Compound & Symmetry & Case & Method & Remark & Result \\
\hline
Fe$_2$CoNi & P4/mmm & Ga substitutional on Co, with 12.5% gallium & PBE & - & density of states N(E) averaged over approximately E$_F$ ± 0.4 eV 0.945 states/eV per atom; spin polarization around the Fermi energy -36.51 %; total magnetization of the cell 55.5 μ_B; largest local magnetic moment (spin contribution) 2.512 μ_B \\
Ag$_2$Al$_5$ & R$\bar{3}$m & neutral vacancy on the Al sublattice (site 1 of 3), 28 atoms per supercell & vdW-DF-cx & - & density of states N(E) averaged over approximately E$_F$ ± 0.4 eV 0.323 states/eV per atom \\
PbGeCSi & P3m1 & - & PBEsol & - & density of states N(E) averaged over approximately E$_F$ ± 0.4 eV 0.147 states/eV per atom \\
WC-type molybdenum monocarbide & - & - & r2SCAN & - & density of states N(E) averaged over approximately E$_F$ ± 0.4 eV 0.204 states/eV per atom \\
Sn$_2$Si$_3$ & C2/m & - & r2SCAN & - & density of states N(E) averaged over approximately E$_F$ ± 0.4 eV 0.111 states/eV per atom \\
layered LiTiO$_2$ & - & Bi substitutional on Ti, with 14.3% bismuth & LDA & doubtful & density of states N(E) averaged over approximately E$_F$ ± 0.4 eV 0.428 states/eV per atom \\
MnRh$_2$Ti & Fm$\bar{3}$m & - & PBEsol & - & density of states N(E) averaged over approximately E$_F$ ± 0.4 eV 0.487 states/eV per atom; spin polarization around the Fermi energy 2.61 %; largest local magnetic moment (spin contribution) 3.658 μ_B \\
SnSiGe$_2$ & Pmn2$_1$ & neutral native Ge interstitial, 32 atoms per supercell & PBE & - & density of states N(E) averaged over approximately E$_F$ ± 0.4 eV 0.217 states/eV per atom \\
HfTi$_4$N$_5$ & R$\bar{3}$m & O substitutional on N (site 2 of 3), on 1 of 20 sublattice sites & r2SCAN & - & density of states N(E) averaged over approximately E$_F$ ± 0.4 eV 0.393 states/eV per atom \\
fcc cobalt & - & substitutional Ni atom, with 12.5% nickel & LDA & - & density of states N(E) averaged over approximately E$_F$ ± 0.4 eV 1.205 states/eV per atom; spin polarization around the Fermi energy -61.05 %; total magnetization of the cell 11.91 μ_B; largest local magnetic moment (spin contribution) 1.661 μ_B \\
MnFeTi$_2$O$_6$ & R3 & Zr substitutional on Ti (site 2 of 2), on 1 of 8 sublattice sites & PBEsol & not the ground state & density of states N(E) averaged over approximately E$_F$ ± 0.4 eV 0.419 states/eV per atom; spin polarization around the Fermi energy -63.75 %; total magnetization of the cell 36 μ_B; largest local magnetic moment (spin contribution) 3.818 μ_B \\
petříčekite (copper diselenide) & - & - & PBEsol & - & density of states N(E) averaged over approximately E$_F$ ± 0.4 eV 0.467 states/eV per atom \\
Sc$_2$CuAl & Fm$\bar{3}$m & - & LDA & - & density of states N(E) averaged over approximately E$_F$ ± 0.4 eV 0.833 states/eV per atom \\
molybdenum mononitride (MoN) & P6$_3$/mmc & S substitutional on N, on 1 of 16 sublattice sites & PBEsol & - & density of states N(E) averaged over approximately E$_F$ ± 0.4 eV 0.467 states/eV per atom \\
Pb$_4$C$_3$Ge & P$\bar{4}$m2 & - & PBE & doubtful & density of states N(E) averaged over approximately E$_F$ ± 0.4 eV 0.200 states/eV per atom \\
NbSnS$_2$ & P6$_3$/mmc & O substitutional on S, with 25% oxygen & MS2 & - & density of states N(E) averaged over approximately E$_F$ ± 0.4 eV 0.296 states/eV per atom \\
RhIrO$_4$ & Cmmm & neutral vacancy on the O sublattice (next to 1 Ir and 2 Rh), 24 atoms per supercell & PBE & - & density of states N(E) averaged over approximately E$_F$ ± 0.4 eV 0.557 states/eV per atom \\
Ba$_2$TaSnO$_6$ & P4/mmm & - & PBE & doubtful & density of states N(E) averaged over approximately E$_F$ ± 0.4 eV 0.132 states/eV per atom \\
WAlSb & Fmm2 & - & AM05 & - & density of states N(E) averaged over approximately E$_F$ ± 0.4 eV 0.196 states/eV per atom \\
HfZr$_2$CN$_2$ & P3m1 & neutral vacancy on the N sublattice (next to 6 Zr), 24 atoms per supercell & PBEsol & - & density of states N(E) averaged over approximately E$_F$ ± 0.4 eV 0.285 states/eV per atom \\
FePtNi$_6$ & Fm$\bar{3}$m & - & AM05 & - & density of states N(E) averaged over approximately E$_F$ ± 0.4 eV 1.179 states/eV per atom; spin polarization around the Fermi energy -56.49 %; largest local magnetic moment (spin contribution) 2.964 μ_B \\
IrPt$_2$PdSi$_4$ & Pm & with +2% equibiaxial strain parallel to (001) in the ordered crystal's frame & LDA & - & density of states N(E) averaged over approximately E$_F$ ± 0.4 eV 0.242 states/eV per atom \\
ZrTiSeTe$_3$ & Pm & - & PBE+D3(BJ) & - & density of states N(E) averaged over approximately E$_F$ ± 0.4 eV 0.386 states/eV per atom \\
ZnTiIr$_2$ & Fm$\bar{3}$m & W substitutional on Ti, with 25% tungsten & WC & doubtful & density of states N(E) averaged over approximately E$_F$ ± 0.4 eV 0.590 states/eV per atom \\
alpha-ThSi2-type LaSi2 & I41/amd & - & r2SCAN & - & density of states N(E) averaged over approximately E$_F$ ± 0.4 eV 0.435 states/eV per atom \\
Hf$_5$Si$_3$ & P6$_3$/mcm & neutral H at an interstitial site, 32 atoms per supercell & PBE & - & density of states N(E) averaged over approximately E$_F$ ± 0.4 eV 0.532 states/eV per atom \\
NbMoSe$_4$ & P$\bar{6}$m2 & neutral Se-on-Nb antisite, 24 atoms per supercell & PBE+D3(BJ) & - & density of states N(E) averaged over approximately E$_F$ ± 0.4 eV 0.248 states/eV per atom \\
Hf$_2$SSe$_2$Te & P3m1 & neutral vacancy on the S sublattice, 24 atoms per supercell & revPBE+SOC & doubtful & density of states N(E) averaged over approximately E$_F$ ± 0.4 eV 0.382 states/eV per atom \\
rock-salt aluminum arsenide & Fm$\bar{3}$m & Si substitutional on Al, on 1 of 16 sublattice sites & r²SCAN+SOC & - & density of states N(E) averaged over approximately E$_F$ ± 0.4 eV 0.320 states/eV per atom \\
HfTiSSe$_3$ & P3m1 & neutral native Ti interstitial, 24 atoms per supercell & PBE & - & density of states N(E) averaged over approximately E$_F$ ± 0.4 eV 0.422 states/eV per atom \\
PbHgPt$_{10}$Si$_2$ & Pmmm, No. 47 & neutral V$_{Si}$, 28-atom simulation cell & PBEsol & - & density of states N(E) averaged over approximately E$_F$ ± 0.4 eV 0.633 states/eV per atom \\
Ti$_2$HfCN$_2$ & P$\bar{3}$m1 & neutral vacancy on the C sublattice, 24 atoms per supercell & LAK & - & density of states N(E) averaged over approximately E$_F$ ± 0.4 eV 0.310 states/eV per atom \\